{"compound": "beta-Si₃N₄", "system": "pair made of Al substituting for Si and a N vacancy, N site in a shell of 3 Si, mean radius 1.73 Å, charge states +2 and +1 with net moments of 0 μB and 1 μB respectively", "method": "DD-r²SCAN", "remark": "one charge is never the lowest (negative U)", "mass-weighted displacement ΔQ between the charge states (+2/+1) [amu^½ Å]": 3.92, "largest displacement of an atom between the charge states (+2/+1) [Å]": 0.46}
{"compound": "sapphire (Al₂O₃)", "system": "Co substituting for Al, N↑ − N↓ equivalent to 1 μB at q = +1 and 0 μB at q = 0", "method": "DD-r²SCAN", "remark": "a lower electronic state was found", "mass-weighted displacement ΔQ between the charge states (+1/0) [amu^½ Å]": 0.81, "largest displacement of an atom between the charge states (+1/0) [Å]": 0.06}
{"compound": "ordered Hf₀.₅Zr₀.₅O₂", "space_group": "Pc, No. 7", "system": "N substituting for O, O site, 2 Hf + 2 Zr neighbours at a mean 2.19 Å, net moment 0 μB at charge +7 and 1 μB at charge +6, metastable form at charge +6", "method": "HISS", "remark": "it has rearranged away from the named sites; one charge is never the lowest (negative U); an unsure charge correction; a lower structure may be missing", "mass-weighted displacement ΔQ between the charge states (+7/+6) [amu^½ Å]": 2.56, "largest displacement of an atom between the charge states (+7/+6) [Å]": 0.24}
{"compound": "InGaZnO₄", "space_group": "P2/m, No. 10", "system": "pair made of a Zn-on-Ga antisite and a Ga vacancy, no cation disorder, net spin moment per supercell 1 μB in charge state -1 and 0 μB in charge state -2", "method": "r2SCAN", "remark": "one charge is never the lowest (negative U); the spin is unsure; the pair isn't bound at some charges", "mass-weighted displacement ΔQ between the charge states (-1/-2) [amu^½ Å]": 6.24, "largest displacement of an atom between the charge states (-1/-2) [Å]": 0.61}